* NbNiPt₁₄ (space group P4/mmm, tetragonal): r2SCAN Nb 4d PDOS at EF (states/eV/Nb atom) 0.43, Ni 3d PDOS at EF (states/eV/Ni atom) 1.10, Pt 5d PDOS at EF (states/eV/Pt atom) 1.09
* AgPd3Cl8 (space group C2/m): r2SCAN+rVV10 shifted to the HSE06 gap refractive index at 589 nm for light polarized along b 1.05, refractive index for 589 nm light polarised at an angle of 22° to the a-axis 1.72, n(589 nm) at 47° from c 2.04
* SrBiO(BO₃) (space group C2/m, monoclinic): r2SCAN absolute value of the nuclear quadrupole coupling constant of bismuth 882 MHz, maximum bismuth nuclear quadrupole resonance (NQR) frequency 145 MHz, boron electric field gradient (Vzz) 3.13 ×10²¹ V/m², electric field gradient asymmetry η at the boron nucleus 0.06, absolute value of the nuclear quadrupole coupling constant of boron 3.07 MHz, maximum boron nuclear quadrupole resonance (NQR) frequency 1.53 MHz
* Ag₂HgGeSe₂S₂ (space group C2, monoclinic): r2SCAN+rVV10 pressure coefficient of the band gap dE_g/dP 170 meV/GPa, computed band gap volume deformation potential -6.80 eV, computed dE_g^dir/d ln V -6.80 eV, bulk modulus 40.0 GPa
* RhPdZn₂ (space group P4/mmm, tetragonal): r2SCAN Rh 4d PDOS per atom integrated over occupied states 8.8, occupied Rh 4d band center relative to the Fermi level -1.91 eV, Pd 4d PDOS per atom integrated over occupied states 9.6, occupied Pd 4d band center relative to the Fermi level -3.03 eV, Zn 3d PDOS per atom integrated over occupied states 10, occupied Zn 3d band center relative to the Fermi level -6.96 eV
* TiCoPt6 (space group P4/mmm): r2SCAN ρλ figure of merit along the worst transport axis 10.5 ×10⁻¹⁶ Ω m², current spin polarization -8 %
* Y₄AlSiO₈N (space group P2₁/c, monoclinic): r2SCAN Y 4d PDOS per atom integrated over occupied states 1.2, occupied Y 4d band centre relative to the VBM -2.91 eV, Al 3p PDOS per atom integrated over occupied states 0.7, occupied Al 3p band centre relative to the VBM -3.32 eV, Si 3p PDOS per atom integrated over occupied states 0.9, occupied Si 3p band centre relative to the VBM -4.28 eV
* BaGdAgSeS₂ (space group Cmcm, orthorhombic), 155Gd Mössbauer spectrum: r2SCAN+rVV10 δ(Gd) relative to the SmPd₃ source 0.56 mm/s, nuclear quadrupole coupling constant of gadolinium 2.78 mm/s, gadolinium electric field gradient (Vzz) 6.33 ×10²¹ V/m², electric field gradient asymmetry η at the gadolinium nucleus 0.47